Rhenium substituting for platinum (Re_Pt) in Cu3Au-type PtCu₃ (1 out of 8) was studied in MACE-MPA-0 (machine-learned potential), where its substitution energy equals 2.56 eV.